DFT results

r2SCAN+SOC gives B_C in Hf4AuC2S [No. 187] (1 in 8) (remark: doubtful: it includes the strain energy of another functional's geometry) a substitution energy of 0.79 eV.